DFT results

compound  space group  method  remark  hole mass (harmonic mean over directions) [m_e]
strontium bismuth oxide (Sr$_{2}$Bi$_{2}$O$_{7}$)  Imma  r2SCAN  doubtful  1.985